gas-phase ligand exchange between Rh(CH2CHCH2)(CO)2 and Ga(CH3)3 to form Rh(CH3)(CO)2 and Ga(CH2CHCH2)(CH3)2
functional: collision-limit rate theory on PW6B95-D3(BJ)//ωB97X-D3(BJ)
remark: not checked against measurements; no saddle was found, and the real rate may be far lower
common logarithm of an upper bound on the second-order rate coefficient in cm³ molecule⁻¹ s⁻¹ at 100 °C in the infinite-pressure limit: -30.3
common logarithm of an upper bound on the second-order rate coefficient in cm³ molecule⁻¹ s⁻¹ at 200 °C in the infinite-pressure limit: -25.5
common logarithm of an upper bound on the second-order rate coefficient in cm³ molecule⁻¹ s⁻¹ at 300 °C in the infinite-pressure limit: -22.4
common logarithm of an upper bound on the second-order rate coefficient in cm³ molecule⁻¹ s⁻¹ at 400 °C in the infinite-pressure limit: -20.2